Calculated properties

B2GP-PLYP-D3(BJ)//ωB97X-D3(BJ) gives gaseous TaS (name: tantalum monosulfide) (remark: a ground state's spin is unsure) an electronic spin-state splitting E_quartet − E_doublet of 0.34 eV.

HSE06 on r2SCAN+rVV10 geometries predicts that (Ga, Nb):ZrO₂, antipolar orthorhombic Pbca, Ga/(all cations) = 3.12%, Nb/(all cations) = 3.12% (stress-free, Zr₃₀GaNbO₆₄ SQS supercell, one configuration) (remark: not checked against measurements) has a computed energy gap (counting any defect levels) of 4.7 eV.

r2SCAN-D4//ωB97X-D3(BJ) gives the addition reaction RuO₄ + HCHO → RuO₂(HCOO)(OH) in the gas phase (remark: not checked against measurements; spin-contaminated; part of the path wasn't followed, so the barrier may be higher) a ΔH‡ (298 K, singlet path, vs. separated reactants) of 11.6 kJ/mol.

r2SCAN with semicore states predicts that an O atom (bonded to 1 In, 1 Ga and 2 Zn at 1.94 to 2.20 Å) in non-crystalline InGaZnO₄ formed by cooling at 3 kelvin per picosecond (pristine, quenched model 2) (remark: such values missed their lab check; a learned potential made the glass) has a ¹⁷O quadrupolar coupling constant C_Q of -1.71 MHz.

r2SCAN+rVV10 gives the reaction [C5HF6O2]* + HfCp(NMe2)3 → NMe2* + [C5HF6O2]Hf(C5H5)(NMe2)2* (HfCp(NMe2)3 = (cyclopentadienyl)tris(dimethylamido)hafnium) at a full inhibitor layer of hexafluoroacetylacetone (enol) (bound by Hhfac + OH* → C5HO2F6* + H2O; 2.5 per nm²) on amorphous HfO₂ with 6.7×10¹⁴ OH/cm² (cell footprint 1.19 nm²) (remark: not checked against measurements; from a constrained structure, not a true saddle; one patch of a glass that a learned potential made) an ETS − E(separated reactants) of 3.23 eV and an activation barrier from the adsorbed state of 3.97 eV.

PBEsol on HSE06 geometries predicts that a Ge–N defect pair (Ge_In–N_O) in cubic In₂O₃ (charge +3, spin 1/2, on the In site with 6 O at a mean 2.19 Å, about C1 symmetry, nucleus: In with 5 O at 2.12 to 2.15 Å, 2.88 Å from the atom with the most spin) (remark: the isotropic part lacks core polarization) has a ¹¹⁵In isotropic hyperfine constant of -10.6 MHz and a ¹¹⁵In dipolar hyperfine coupling T (A∥ = A_iso + 2T) of 1.53 MHz.

transition-state theory on r2SCAN+rVV10 predicts that (cyclopentadienyl)tris(dimethylamido)hafnium adsorbed on a full inhibitor layer of thiophene (bound by thiophene → C4H4S*; 2.5 per nm²), less one molecule per cell, on bare ruthenium(0001) (at a gas pressure of 10 Pa, in a 1.57 nm² simulation cell) (remark: not checked against measurements; with estimated vibrations) has a log₁₀ of the equilibrium fractional surface coverage of the undissociated molecule at 250 °C, reactions excluded of -6.6.

HSE06-D3(BJ)//r2SCAN+rVV10 gives the reaction [C2H2N3]* + MoO2Cl2 → Cl* + [C2H2N3]MoO2Cl at a full inhibitor layer of 1,2,4-triazole (bound by triazole + OH* → C2H2N3* + H2O; 3.4 per nm²), less one molecule per cell, on amorphous SiO₂ with 4.1×10¹⁴ OH/cm² (cell footprint 1.45 nm²) (remark: not checked against measurements; one patch of a glass that a learned potential made; the slab has a lower form) an ETS − E(separated reactants) of -0.12 eV, an activation barrier from the adsorbed state of 0.98 eV and an overall energy change of reaction from isolated reactants to isolated products of 0.41 eV.